Simulation summary

| Formula | Space group | Method | Average DOS within approximately ±0.4 eV of the Fermi level [states/eV per atom] |
|---|---|---|---|
| Hf2TaGeO8 | Pmm2 | DFT-PBEsol | 0.176 |